DFT results

1. Co2N (P-4m2): DFT (r2SCAN) magnetic moment per atom 0.98 μ_B/atom
2. ScNiZn3Bi4 (R3m, #160): r²SCAN+rVV10 magnetic moment per atom 0.00 μ_B/atom
3. CuNiO3 (P21/m): DFT (r2SCAN) magnetic moment per atom 0.00 μ_B/atom
4. Fe3GaRh2O9 (P6_3/mcm, #193): r²SCAN+U (remark: the magnetic order is undecided) magnetic moment per atom 0.33 μ_B/atom
5. La3Ru7 (P321): DFT (r2SCAN) magnetic moment per atom 0.00 μ_B/atom
6. Y9C (Cmcm, #63): DFT (r2SCAN) magnetic moment per atom 0.23 μ_B/atom
7. ScHfMn3Co (Cm, #8): DFT (r2SCAN) magnetic moment per atom 0.41 μ_B/atom
8. Nb12CrGa5C6 (Cm, #8): DFT (r2SCAN) magnetic moment per atom 0.00 μ_B/atom
9. V2NiH6 (Immm): DFT (r2SCAN) magnetic moment per atom 0.00 μ_B/atom
10. Ti11Ni9Pt4 (C2/c, #15): DFT (r2SCAN) magnetic moment per atom 0.00 μ_B/atom
11. CsGe (P-43n): DFT (r2SCAN) magnetic moment per atom 0.00 μ_B/atom
12. Sr4Lu3F17 (R-3): hybrid DFT (HSE06) magnetic moment per atom 0.00 μ_B/atom